Simulation summary

formula  space group  theory  remark  result  measured
SrTiO₃(100)/SrWO₄(001) interface  -  r²SCAN+rVV10  -  W_sep 1.22 J/m2; smallest cross-interface atomic separation 2.19 Å; interfacial dipole 0.900 eV  -
MgO(100)/TiCoSb(110) interface, coincidence cell 2  -  r²SCAN+rVV10  -  W_sep 0.796 J/m2; smallest cross-interface atomic separation 2.09 Å; interfacial dipole -1.77 eV  -
La₀.₅Bi₀.₅AlO₃/NaSbO₃ heterojunction, coherently strained to (001)-oriented LaAlO₃  -  a dielectric-dependent hybrid with spin–orbit coupling  -  hole barrier from La₀.₅Bi₀.₅AlO₃ into NaSbO₃ 1.27 eV; theoretical bandgap of La₀.₅Bi₀.₅AlO₃ 4.16 eV; theoretical bandgap of NaSbO₃ 4.08 eV  -
Fe(110)/cubic GaN(110) stack, coincidence cell 2  -  r²SCAN+rVV10 with HSE06 band edges  this method failed a lab check: a barrier's change between two metals on one substrate  n-type SBH 0.698 eV; p-type SBH 2.31 eV  Fe on GaN: Schottky barrier for electrons 0.85 eV (chemically cleaned, air-exposed surface, I-V)
Zr₃P (141)  I4̄, tetragonal  r²SCAN  -  specific surface energy 1.82 J/m2  -
LaPd₃(110)/Mo₅Ge₃(110) interface  -  r²SCAN+rVV10  -  W_sep 3.24 J/m2; smallest cross-interface atomic separation 2.38 Å; contact potential across the interface -0.665 eV  -
TiAl(101)/Al(111) interface  -  r²SCAN+rVV10  -  W_sep 3.22 J/m2; smallest cross-interface atomic separation 2.77 Å; contact potential across the interface 0.305 eV  -
Si₀.₅Y₀.₅O₁.₀₇N₀.₄₆ deposited on 4H-SiC  -  dielectric-dependent PBE0  a learned potential made the glass  theoretical band-gap energy of the gate insulator 5.30 eV  -
In3GaN4  Pmn21  an estimate of the branch point (r²SCAN)  -  branch-point energy E_BP above the valence-band edge 1.42 eV  -
CdIn3GeN5  C2221  r²SCAN  -  magnetic moment per atom 0.00 μB/atom  -
I41/amd ScVO4(101) on Fm-3m Na2Se(110)  -  r²SCAN+rVV10  -  W_sep 0.760 J/m2; smallest cross-interface atomic separation 2.20 Å; interfacial dipole -0.102 eV  -
Pm-3n V3Sn(110) on Amm2 BaTiO3(010)  -  r²SCAN+rVV10  this method failed a lab check: work of separation  W_sep 2.43 J/m2  -
KNbO3/CaSnO3 on KTa0.25Nb0.75O3(001)  -  a dielectric-dependent hybrid with spin–orbit coupling  this method failed a lab check: barrier for electrons  electron barrier from KNbO₃ into CaSnO₃ 1.10 eV  -
Ca₃MgHf₃ZrO₁₂ (11̄0)  P1, triclinic  r²SCAN  -  specific surface energy 1.36 J/m2  -
RuO₂(100)/Ta₂C(011̄1) interface, coincidence cell 3  -  r²SCAN+rVV10  -  W_sep 4.43 J/m2; smallest cross-interface atomic separation 1.96 Å; contact potential across the interface 1.21 eV  -
Im-3m W(110) on Fm-3m CoSi2(110), fit 2  -  r²SCAN+rVV10  -  W_sep 4.89 J/m2; smallest cross-interface atomic separation 2.51 Å; contact potential across the interface 0.136 eV  -
VN(100)/ScAlCO(101̄1) interface  -  r²SCAN+rVV10  this method failed a lab check: work of separation  W_sep 1.68 J/m2  -
Ru(0001) bonded to corundum-structured In₂O₃(0001)  -  r²SCAN+rVV10  -  interfacial distance 2.31 Å  -
P63/mmc Sr(0001) on Cmcm ZrSi2(010), fit 3  -  r²SCAN+rVV10  -  smallest cross-interface atomic separation 2.93 Å; contact potential across the interface -2.68 eV  -
LaSn₃(100)/NaF(100) interface, coincidence cell 2  -  r²SCAN+rVV10  this method failed a lab check: work of separation  W_sep 0.613 J/m2  -
Lu on a BeTe(110) substrate  -  r²SCAN with HSE06 band edges  this method failed a lab check: a barrier's change between two contacts on one III–V crystal; this method failed a lab check: a barrier's change between two nitrides or other such compounds on Si or Ge  n-type SBH 0.913 eV; p-type SBH 1.50 eV  -
I41/amd TiO2(101) on P-31m SrSb2O6(10-11)  -  r²SCAN+rVV10  -  W_sep 1.89 J/m2; smallest cross-interface atomic separation 1.94 Å; interfacial dipole 0.518 eV  -
cubic SrZrO₃(100) with a CaSe(100) overlayer, coincidence cell 2  -  r²SCAN+rVV10 with HSE06 band edges  -  hole barrier from CaSe into SrZrO₃ 1.67 eV; electron barrier from SrZrO₃ into CaSe -0.336 eV  -
Fm-3m Ca(111) on Fd-3m YNi2(110), fit 4  -  r²SCAN+rVV10  -  W_sep 2.33 J/m2; smallest cross-interface atomic separation 2.70 Å; contact potential across the interface -0.918 eV  -
Pd(111)/Na₃Sb(0001) stack  -  r²SCAN+rVV10 with HSE06 band edges  this method failed a lab check: a barrier's change between two metals on one substrate  n-type SBH 0.0948 eV; p-type SBH 0.793 eV  -
Ge₂Si₂O₇  C2/c, monoclinic  r²SCAN  -  cell volume per atom 11.7 Å³ per atom  -
CrGeTe₃(0001) with a Ge(111) overlayer  -  r²SCAN+rVV10 with HSE06 band edges  -  hole barrier from Ge into CrGeTe₃ 0.422 eV  -
Pm-3m TaIr3(110) on F-43m ZnS(110)  -  r²SCAN+rVV10 with HSE06 band edges  this method failed a lab check: a barrier's change between two metals on one substrate  n-type SBH 1.43 eV; p-type SBH 1.97 eV  -
NbW9  P2/m  r²SCAN  -  shear modulus μ 147 GPa; modulus of elasticity 379 GPa  -
Ti(112̄0)/1L arsenene  -  r²SCAN+rVV10  the sheet didn't stay whole  unrelaxed work of adhesion 5.85 J/m2; interlayer distance 1.25 Å; work function Φ of the contact 3.28 eV; E_vac(with sheet) − E_vac(without sheet) 1.35 eV  -
R-3m PtCoO2(0001) on F-43m ZnS(111)A  -  r²SCAN+rVV10  -  smallest cross-interface atomic separation 2.38 Å; interfacial dipole 1.96 eV  -
TmMg(110)/Ga₂Te₅(121) stack  -  r²SCAN+rVV10 with HSE06 band edges  this method failed a lab check: a barrier's change between two metals on one substrate; 4f levels left out  n-type SBH 0.675 eV; p-type SBH 0.821 eV  -